Calculated properties

With DFT-PBEsol, we obtain for A15 V₃Ga a formation energy of -0.19 eV per atom. With DFT-PBEsol, we obtain for a freestanding sheet of ordered SnS₁.₅Se₀.₅ (remark: doubtful) a conduction band minimum below the vacuum level of 5.02 eV. Calculations on LaCuO₃ (R3̄c) with DFT (LDA) yield a formation energy of -2.30 eV per atom. With DFT-r2SCAN, we obtain for Mo₃Al₅ (P4/mmm) (+1.5% shear strain between [110] and [001]) a density of states N(E) averaged over approximately EF ± 0.2 eV of 0.609 states/eV per atom, an elastic strain energy of 0.969 meV atom⁻¹ and a shearing stress (τ) of 1.362 GPa.